According to PBEsol ΔSCF on r2SCAN+rVV10 geometries, a B atom (in B2H6; bonded to 4 H, and to Hf of the surface) of reacted B2H6 (rearranged) on monoclinic HfO$_{2}$ with a fluorinated (001) face carrying bridging fluorine at an areal density of 7.6 nm⁻² (coverage 0.95 per nm²) (remark: its lab check passed, but had no case like this; one of several forms of this termination; the surface is metastable, as it has a lower form; other products may be lower) has a core-level B 1s binding energy (from the vacuum level of the adsorbate-free surface, calibrated to one measured line) of 194.26 eV.
According to ωB97X-D3(BJ), an intermediate in the gas-phase ligand-exchange reaction WOF$_{4}$ + Ga(CH$_{3}$)$_{3}$ → WO(CH$_{3}$)F$_{3}$ + Ga(CH$_{3}$)$_{2}$F (singlet, with both the old and the new bonds, off the path) has an entropy at 298 K and 1 bar relative to the separated reactants of -174.6 J/(mol K) and a total Hirshfeld charge on the first reactant's atoms of -0.02 e.
According to ωB97X-D3(BJ), gaseous PdF(hfac) (name: fluoro(hexafluoroacetylacetonato)palladium) has a zero-point energy of 1.921 eV.
At the HISS level, O interstitial near the Si(001) interface with HfO$_{2}$ (0.7 Å into the Si from interface 1, the upper (001) face of Si against HfO2, bonded to 2 Hf + 1 Si at charge 0, bonded to 3 Hf at charge -2) (remark: one site in one model; one charge is only metastable; includes a wider rearrangement of the stack; the defect moves or rebonds away from this site; not converged with the cell's size; its depth differs with its charge; the same calculation in HSE06 missed its lab check) shows a transition level above valence band of Si (0/-2) of 1.87 eV.
At the rev-vdW-DF2 level, an ordered monolayer of the alkyne C20H38 (Ge-H* + R-C≡CH → Ge-CH=CHR*, R = octadecyl) on H–Ge(111) (one H on each surface Ge) (3.61 molecules per nm², 1 per cell) (remark: this kind of calculation missed its lab check) shows a monolayer thickness (from the uncoated surface's top atom to the molecules', not counting H) of 17.1 Å.
According to HSE06 ΔSCF on r2SCAN geometries, an O atom (neighbours Zn at 2.00 Å (which has 4 O), Zn at 2.01 Å (4 O), Zn at 2.05 Å (4 O), Zn at 2.06 Å (4 O); 2.86 Å from the defect) at an O vacancy (charge +2; the missing O was bonded to 1 Ga and 3 Zn; nearest metals Zn at 2.2 Å, Zn at 2.4 Å, Zn at 2.8 Å, Ga at 2.9 Å and Ga at 3.1 Å) in a-Ga-Zn-O (cation ratio Ga:Zn = 1:5) (remark: not checked against measurements; a learned potential made the glass; includes a lasting rearrangement of the glass; without the cell's charged background, about 0.2 eV higher per unit of positive charge) has a core-level O 1s binding-energy shift (relative to its element's mean in the defect-free film) of -0.05 eV.
At the r2SCAN level, an O atom (of a hydroxyl; neighbours Ga at 1.91 Å (which has 5 O), Zn at 1.93 Å (4 O); H at 0.984 Å; 0.98 Å from the defect) at interstitial H (charge +1; as a hydroxyl; nearest metals Ga at 2.4 Å, Ga at 2.5 Å, Zn at 2.5 Å, Ga at 2.6 Å and Ga at 3.4 Å) in a-Ga-Zn-O (cation ratio Ga:Zn = 2:1) (remark: not checked against measurements; a learned potential made the glass; includes a lasting rearrangement of the glass; without the cell's charged background, about 0.2 eV higher per unit of positive charge; with the core hole its sign may differ) shows an initial-state O 1s binding-energy shift (relative to its element's mean in the defect-free film) of -0.08 eV and an initial-state O 1s binding-energy shift (relative to the same atom without the defect) of 0.13 eV.
According to r2SCAN-D4//ωB97X-D3(BJ), the gas-phase dissociative electron attachment e⁻ + MnCp(CO)(NCMe) → Mn(CO)(NCMe) + Cp⁻ (NCMe: acetonitrile) (remark: not checked against measurements; a ground state's spin is unsure) has a thermochemical threshold energy at 0 K of 1.42 eV.
At the r2SCAN molecular dynamics level, one impact of a neutral 35 eV Ar atom on reconstructed amorphous SiO$_{2}$ with F (incident along the normal, aimed at a point 0.1 Å from the highest Si atom, on a line that passes 0.89 Å from F 0.8 Å above the top and 0.10 Å from Si 0.4 Å below the top, slab at 0 K, depths below the host's highest atom, negative above it) (remark: one trajectory, not a mean; a learned potential made the glass) shows a kinetic energy of the projectile (at 1 fs) of 35.01 eV, a kinetic energy of the projectile (at 6 fs) of 34.89 eV, a kinetic energy of the projectile (at 11 fs) of 33.38 eV, a kinetic energy of the projectile (at 16.4 fs) of 25.14 eV, a kinetic energy of the projectile (at 17.5 fs) of 22.54 eV and a kinetic energy of the projectile (at 23.9 fs) of 13.66 eV.
According to r2SCAN with a full core hole, an O atom (neighbours Zn at 2.05 Å (which has 4 O), In at 2.15 Å (5 O), In at 2.16 Å (6 O), In at 2.41 Å (6 O); 2.56 Å from the defect) at an O vacancy (charge +2; the missing O was bonded to 3 In and 2 Zn; nearest metals In at 2.3 Å, Zn at 2.5 Å, In at 2.5 Å, Zn at 2.5 Å and In at 2.6 Å) in amorphous oxide with a metal composition of In:Ga:Zn = 4:1:1 (remark: such values missed their lab check; a learned potential made the glass; includes a lasting rearrangement of the glass) has a shift of the onset of the O K-edge absorption (relative to the same atom without the defect) of -0.48 eV and a shift of the centroid of the O K-edge absorption (relative to the same atom without the defect) of 0.00 eV.
According to r2SCAN+rVV10, the band of the skeletal bend at C bonded to O and Ru (mixed with the skeletal bend at Ru bonded to three Al and six C; symmetric Ru-C stretch of C bonded to O and Ru; the 2nd highest in wavenumber of 3 such; 2 modes per cell) at the reacting site after the step Ru(dmbd)(CO)3 → Ru(dmbd)(CO)2* + CO* (dmbd = 2,3-dimethylbutadiene) on bare aluminum (111) substrate (1.1 nm² cell) (remark: not checked against measurements; the product may have lower forms) has an infrared intensity (per cell, field normal to the surface) of 14 km/mol.
According to rev-vdW-DF2, *Al(CH$_{3}$)$_{2}$Cl → *Al(CH$_{3}$)$_{2}$ + *Cl over Rh(100) (remark: it probably has a faster way to split) has a Al-Cl distance in the transition state (breaking bond) of 2.60 Å, a magnitude of the transition state's imaginary frequency (rigid slab) of 82 cm-1, a net Bader charge on the adsorbate in the transition state of 0.47 e and a zero-point correction to the forward barrier of -0.04 eV.
According to r2SCAN on HSE06 geometries, Pd on Ga's site in zinc-blende GaAs in F-43m (charge 0, spin 3/2, about Td symmetry, nucleus: As with 3 Ga at 2.45 Å and 1 Pd at 2.46 Å, 2.46 Å from the atom with the most spin, mean of 4 alike) (remark: the ground state is unsure) has a quadrupole coupling eQVzz/h of ⁷⁵As of 9.36 MHz and a net spin on the atom (in its Voronoi cell) of 0.268 electrons.
At the r2SCAN+rVV10 level, a (0001) slab in vacuum with 7 cation layers cleaved from bulk wurtzite ZnO (space group P6_3mc) (2×2 cell, with 2 × (OH⁻ added on the positive face and H⁺ added on the negative face), doped with 1 In for Zn and 1 N for O per 36 Å² cell, dopants in the outermost cation layer at the polarization's negative face) (remark: not checked against measurements) shows a mean effective coordination number of In of 3.9, a mean bond length of In of 2.039 Å, a mean Bader charge of In of 1.76 e, a mean number of cations bound to NH of 3, a mean bond length of NH of 1.96 Å and a mean Bader charge of NH of -1.02 e.
At the r2SCAN+rVV10 level, the reaction Nb-O + NH3 → Nb-NH2 + H-O of one molecule with one Nb-O bond in amorphous Nb$_{2}$O$_{5}$ network (at one 2.05 Å bond picked as typical, with the attacked Nb bonded to 7 O, and the leaving O to 2 Nb at an angle of 110° to the bond, in the product) (remark: a learned potential made the glass; other bonds change too; the attacked bond doesn't fully break) shows a Bader charge of the attacked Nb of 2.84 e, a Bader charge of the leaving O of -1.24 e, a Bader charge of the molecule's N of -1.28 e and a Bader charge of the transferred H of 0.66 e.
At the PBEsol level, O substituting for Ni in an off-center position in nickel monosilicide in Pnma, #62 (remark: not checked against measurements) shows a formation energy relative to that of O's most stable site (extreme Ni-rich limit, where a native defect costs no energy) of 0.30 eV.
At the r2SCAN level, an In atom (bonded to 5 O; to 6 O without the defect; 2.44 Å from the defect) at an O vacancy (charge 0; the missing O was bonded to 4 In; nearest metals In at 1.7 Å, In at 1.9 Å, In at 2.3 Å, In at 2.4 Å and Ga at 3.5 Å) in amorphous In-Ga oxide (In:Ga = 2:1) (remark: not checked against measurements; a learned potential made the glass; it may ionize in a larger cell; with the core hole its sign may differ) shows an initial-state In 1s binding-energy shift (relative to its element's mean in the defect-free film) of 0.06 eV and an initial-state In 1s binding-energy shift (relative to the same atom without the defect) of 0.12 eV.
At the harmonic transition-state theory on optB88-vdW//rev-vdW-DF2 level, the reaction Al(C2H5)2(Cp)* → Al(C2H5)2* + (Cp)* on Al-terminated Ni2Al3(10-11) (remark: the same calculation in rev-vdW-DF2 missed its lab check on barriers; an adsorbate's ring lies on the surface, and has nearly left its metal; the barrier may be too low, as DFT didn't follow the whole path) shows a log10 of the forward rate constant in s⁻¹ (200 °C) of 7.8, a log10 of the forward rate constant in s⁻¹ (300 °C) of 8.4 and a log10 of the forward rate constant in s⁻¹ (400 °C) of 8.9.
According to RPBE//rev-vdW-DF2, the splitting of adsorbed H$_{2}$ into 2 adsorbed hydrogen atoms on the molybdenum (321) surface carrying 2.7 CH$_{2}$CHCH$_{2}$ species per square nanometer (1.11 nm² cell) has an activation barrier from the adsorbed reactant of 0.08 eV, a reverse activation barrier from the separately adsorbed products of 1.19 eV, an energy of the transition state relative to the gas-phase reactant of 0.04 eV and an energy of the transition state less that on the clean surface, both relative to the gas of 0.28 eV.
According to LAK on r2SCAN geometries, an O atom (bonded to 4 In; 3.06 Å from the defect) at an O vacancy holding two H (charge +2; as one H on metal and a hydroxyl; the missing O was bonded to 4 In; nearest metals In at 2.0 Å, In at 2.3 Å, In at 2.4 Å, In at 2.9 Å and In at 4.0 Å) in amorphous In2O3 (remark: such values missed their lab check; a learned potential made the glass; the sign means little, as η is near 1) has a quadrupole coupling C_Q of ¹⁷O of -2.93 MHz.
According to HSE06 ΔSCF, an O atom (bonded to 1 Al at 1.81 Å and 2 Ga at 1.89 to 1.95 Å; 0.5 Å into the amorphous Al2O3 from the interface) in a stack of Al2O3 on Ga-terminated GaSb(001) (remark: atoms' shifts narrowly missed their lab check; one small model of the interface) has a core-level O 1s binding-energy shift (relative to the mean line inside the amorphous Al2O3) of -0.79 eV.
According to rev-vdW-DF2, the band of the symmetric B-H stretch of BH2 bonded to C and Si (one mode per cell) at the reacting site after the step BH3(g) → BH2* + H* (at the two atoms of one dimer (bare Si and bare C)) on clean Si(001)-2×1 (2.4 nm² cell) (remark: the product may have lower forms) has a harmonic wavenumber of 2472 cm-1.
According to PBEsol, the bcc W Σ5 (210)[001] symmetrical tilt grain boundary containing Ta (1.11 solute atoms per nm²) (remark: the same calculation in r2SCAN missed its lab check) has a segregation energy from its most stable site in bulk W (negative if bound) (most stable site) of -0.28 eV.
At the r2SCAN+rVV10 on rev-vdW-DF2 geometries level, an ordered monolayer of the amine C4H11N (R-NH2 → RNH2*, R = butyl) on adsorbate-free Nb(110) surface (4.34 molecules per nm², 1 per cell) (remark: this kind of calculation missed its lab check; such changes were mostly too negative) shows a change in work function on coating of -2.65 eV.